DFT results

Within PBE0-D3(BJ), the gas-phase reaction TaF4(NEt2) → TaHF4 + EtN=CHMe is found to have an imaginary frequency of the transition state (absolute value) of 348 cm-1, a breaking C-H bond length in the transition state of 1.821 angstrom, a breaking Ta-N bond length in the transition state of 2.195 angstrom and a d(Ta-H) of the forming bond in the transition state of 1.853 angstrom. gaseous MgBr⁻ (singlet, anion of: magnesium monobromide) was studied in ωB97X-D3(BJ), where its Hirshfeld charge on Mg equals -0.42 e and its Hirshfeld charge on Br equals -0.58 e.